Simulation summary

Calculations on dissociation of adsorbed CNH2 into CNH* and H* on Al-terminated θ-CuAl2(001) with harmonic transition-state theory on r²SCAN+rVV10//rev-vdW-DF2 (remark: the same calculation in rev-vdW-DF2 missed its lab check on barriers) yield a log10 k_fwd (s⁻¹) at 200 °C of 0.6, a log10 k_fwd (s⁻¹) at 300 °C of 2.8, a log10 k_fwd (s⁻¹) at 400 °C of 4.4 and a log10 of the reverse reaction rate per site in s⁻¹ at unit coverages and 300 °C of 3.7.

Calculations on the surface dissociation step Al(CH2CHCH2)Cl2* + * → Al(CH2CHCH2)Cl* + Cl* on Al/Ni-terminated NiAl(110) with harmonic transition-state theory on rev-vdW-DF2 (remark: this method missed its lab check on barriers) yield a log10 k_fwd (s⁻¹) at 200 °C of 9.4, a log10 k_fwd (s⁻¹) at 300 °C of 10.1, a log10 k_fwd (s⁻¹) at 400 °C of 10.5, a log10 of the reverse reaction rate per site in s⁻¹ at unit coverages and 300 °C of 12.3 and a log10 of the reactive sticking coefficient at 300 °C of 0.0.